{"formula": "transformation of SiF(SiH3)3 plus H2O2 into SiF(SiH3)2(OSiH3) plus H2O under aqueous conditions", "case": "in pure water, 1 M undissociated molecules, continuum solvation only", "xc": "PBE0-D3(BJ)/SMD//B3LYP-D4", "remark": "checked against only a few measurements", "Gibbs energy of reaction at 25 °C [kJ/mol]": -490.4}
{"formula": "formation of SiF3(OP(O)(OH)2) and SiH3(NH2) from SiF3(NHSiH3) and H3PO4 in water", "case": "in pure water, 1 M undissociated molecules, continuum solvation only", "xc": "LC-ωPBE-D3(BJ)/SMD//B3LYP-D4", "remark": "checked against only a few measurements", "Gibbs energy of reaction at 25 °C [kJ/mol]": -3.5}
{"formula": "transformation of CH3C(O)OOH plus SiH(OH)(SiH3)(SnH3) into CH3COOH plus Si(OH)2(SiH3)(SnH3) under aqueous conditions", "case": "in pure water, 1 M undissociated molecules, continuum solvation only", "xc": "PBE0-D3(BJ)/SMD//B3LYP-D4", "remark": "checked against only a few measurements", "Gibbs energy of reaction at 25 °C [kJ/mol]": -424.5}
{"formula": "the aqueous reaction Si(CH3)(OSiH3)3 + S(O)2(OH)(OOH) → Si(OCH3)(OSiH3)3 + H2SO4", "case": "undissociated molecules at 1 mol/L in pure water, no explicit solvent", "xc": "DLPNO-CCSD(T)/CBS//B3LYP-D4 plus ωB97M-V/SMD solvation", "remark": "checked against only a few measurements", "Gibbs energy of reaction at 25 °C [kJ/mol]": -352.5}
{"formula": "the aqueous reaction SiF2(OSiH3)2 + H2O → SiH3(OH) + SiF2(OH)(OSiH3)", "case": "undissociated molecules at 1 mol/L in pure water, no explicit solvent", "xc": "DLPNO-CCSD(T)/CBS//B3LYP-D4 plus ωB97M-V/SMD solvation", "remark": "checked against only a few measurements", "Gibbs energy of reaction at 25 °C [kJ/mol]": 9.1}
{"formula": "aqueous reaction HF + Si(OH)3(OSi(OH)2(OSi(OH)3)) → Si(OH)4 + Si(OH)3(OSiF(OH)2)", "case": "in pure water, 1 M undissociated molecules, continuum solvation only", "xc": "LC-ωPBE-D3(BJ)/SMD//B3LYP-D4", "remark": "checked against only a few measurements; the continuum hydrates HF too weakly", "Gibbs energy of reaction at 25 °C [kJ/mol]": -26.1}
{"formula": "aqueous reaction H2O + SiH3(OSiH3) → SiH3(OH) + SiH3(OH)", "case": "in pure water, 1 M undissociated molecules, continuum solvation only", "xc": "DLPNO-CCSD(T)/CBS//B3LYP-D4 plus ωB97M-V/SMD solvation", "remark": "checked against only a few measurements", "Gibbs energy of reaction at 25 °C [kJ/mol]": 8.7}
{"formula": "aqueous reaction H3PO4 + H6O10Si6 (SMILES O[Si]12O[SiH]3O[SiH]4O[SiH](O3)O[SiH](O[SiH](O4)O1)O2) → H9O14PSi6 (SMILES O=P(O)(O)O[Si]1(O)O[SiH]2O[SiH]3O[SiH](O)O[SiH](O3)O[SiH](O2)O1)", "case": "in pure water, 1 M undissociated molecules, continuum solvation only", "xc": "r²SCAN-D4/SMD//B3LYP-D4", "remark": "checked against only a few measurements", "Gibbs energy of reaction at 25 °C [kJ/mol]": 18.5}
{"formula": "the aqueous reaction HF + Ga(OH)2(NH2)(H2O) → NH3 + GaF(OH)2(H2O)", "case": "undissociated molecules at 1 mol/L in pure water, no explicit solvent", "xc": "PBE0-D3(BJ)/SMD//B3LYP-D4", "remark": "checked against only a few measurements; the continuum hydrates HF too weakly", "Gibbs energy of reaction at 25 °C [kJ/mol]": 3.0}
{"formula": "transformation of Br2 plus S(GeH3)(GeH2OH) into SBr(GeH3) plus GeH2Br(OH) under aqueous conditions", "case": "in pure water, 1 M undissociated molecules, continuum solvation only", "xc": "ωB97M-V/SMD//B3LYP-D4", "remark": "checked against only a few measurements", "Gibbs energy of reaction at 25 °C [kJ/mol]": -74.7, "electronic energy of reaction [kJ/mol]": -69.3}
{"formula": "the aqueous reaction H3PO4 + SiH(OSiH3)3 → Si(OSiH3)3(OP(O)(OH)2) + H2", "case": "undissociated molecules at 1 mol/L in pure water, no explicit solvent", "xc": "DLPNO-CCSD(T)/CBS//B3LYP-D4 plus ωB97M-V/SMD solvation", "remark": "checked against only a few measurements", "Gibbs energy of reaction at 25 °C [kJ/mol]": -77.9}
{"formula": "formation of SiF(OH)2(OP(O)(OH)2) and SiH3(NH2) from H3PO4 and SiF(OH)2(NHSiH3) in water", "case": "in pure water, 1 M undissociated molecules, continuum solvation only", "xc": "PBE0-D3(BJ)/SMD//B3LYP-D4", "remark": "checked against only a few measurements", "Gibbs energy of reaction at 25 °C [kJ/mol]": -20.4}
{"formula": "the aqueous reaction Br2 + SiH2(SiH3)2 → HBr + SiHBr(SiH3)2", "case": "undissociated molecules at 1 mol/L in pure water, no explicit solvent", "xc": "ωB97M-V/C-PCM//B3LYP-D4", "remark": "checked against only a few measurements", "Gibbs energy of reaction at 25 °C [kJ/mol]": -189.5}
{"formula": "the aqueous reaction CH6O6Si4 (SMILES C[Si]12O[SiH]3O[SiH](O[SiH](O3)O1)O2) + H3PO4 → CH9O10PSi4 (SMILES C[Si]1(OP(=O)(O)O)O[SiH]2O[SiH](O)O[SiH](O2)O1)", "case": "undissociated molecules at 1 mol/L in pure water, no explicit solvent", "xc": "PBE0-D3(BJ)/SMD//B3LYP-D4", "remark": "checked against only a few measurements", "Gibbs energy of reaction at 25 °C [kJ/mol]": -55.3}
{"formula": "the aqueous reaction CH3C(O)OOH + Si(SiH3)2(OSiH3)2 → CH3COOH + Si(SiH3)(OSiH3)3", "case": "undissociated molecules at 1 mol/L in pure water, no explicit solvent", "xc": "r²SCAN-D4/SMD//B3LYP-D4", "remark": "checked against only a few measurements", "Gibbs energy of reaction at 25 °C [kJ/mol]": -531.4}
{"formula": "transformation of H2O plus SiH3Br into HBr plus SiH3(OH) under aqueous conditions", "case": "in pure water, 1 M undissociated molecules, continuum solvation only", "xc": "r²SCAN-D4/SMD//B3LYP-D4", "remark": "checked against only a few measurements", "Gibbs energy of reaction at 25 °C [kJ/mol]": 4.6}
{"formula": "conversion of Si(OH)(CH3)2(OSiH3) and H3PO4 to Si(OH)(CH3)2(OP(O)(OH)2) and SiH3(OH) in aqueous medium", "case": "in pure water, 1 M undissociated molecules, continuum solvation only", "xc": "ωB97M-V/C-PCM//B3LYP-D4", "remark": "checked against only a few measurements", "Gibbs energy of reaction at 25 °C [kJ/mol]": 4.5}
{"formula": "aqueous reaction CH3COOH + Si(OH)3(OB(OH)2) → B(OH)2(OC(O)(CH3)) + Si(OH)4", "case": "in pure water, 1 M undissociated molecules, continuum solvation only", "xc": "LC-ωPBE-D3(BJ)/SMD//B3LYP-D4", "remark": "checked against only a few measurements", "Gibbs energy of reaction at 25 °C [kJ/mol]": 21.3}
{"formula": "transformation of H2O2 plus GeF3(SnH3) into H2O plus GeF3(OSnH3) under aqueous conditions", "case": "in pure water, 1 M undissociated molecules, continuum solvation only", "xc": "DLPNO-CCSD(T)/CBS//B3LYP-D4 plus ωB97M-V/SMD solvation", "remark": "checked against only a few measurements", "Gibbs energy of reaction at 25 °C [kJ/mol]": -337.5}
{"formula": "the aqueous reaction HCl + In(OH)2(NHIn(OH)2(H2O))(H2O) → In(OH)2(NH2)(H2O) + InCl(OH)2(H2O)", "case": "undissociated molecules at 1 mol/L in pure water, no explicit solvent", "xc": "ωB97M-V/SMD//B3LYP-D4", "remark": "checked against only a few measurements", "Gibbs energy of reaction at 25 °C [kJ/mol]": -95.5, "electronic energy of reaction [kJ/mol]": -75.0}
{"formula": "transformation of Si(OH)2(CH3)(OSiH3) plus HF into SiF(OH)2(CH3) plus SiH3(OH) under aqueous conditions", "case": "in pure water, 1 M undissociated molecules, continuum solvation only", "xc": "ωB97M-V/C-PCM//B3LYP-D4", "remark": "checked against only a few measurements", "Gibbs energy of reaction at 25 °C [kJ/mol]": -31.3}
{"formula": "the aqueous reaction HCl + Ge(OH)4 → H2O + GeCl(OH)3", "case": "undissociated molecules at 1 mol/L in pure water, no explicit solvent", "xc": "ωB97M-V/SMD//B3LYP-D4", "remark": "checked against only a few measurements", "Gibbs energy of reaction at 25 °C [kJ/mol]": -26.3, "electronic energy of reaction [kJ/mol]": -39.6}
{"formula": "transformation of H3PO4 plus Ge(OH)3(OGeF3) into P(O)(OH)2(OGeF3) plus Ge(OH)4 under aqueous conditions", "case": "in pure water, 1 M undissociated molecules, continuum solvation only", "xc": "PBE0-D3(BJ)/SMD//B3LYP-D4", "remark": "checked against only a few measurements", "Gibbs energy of reaction at 25 °C [kJ/mol]": 14.8}
{"formula": "the aqueous reaction HBr + Mo(O)2(OH)(OMo(O)2(OH)) → Mo(O)2Br(OH) + Mo(O)2(OH)2", "case": "undissociated molecules at 1 mol/L in pure water, no explicit solvent", "xc": "ωB97M-V/C-PCM//B3LYP-D4", "remark": "checked against only a few measurements", "Gibbs energy of reaction at 25 °C [kJ/mol]": -19.6}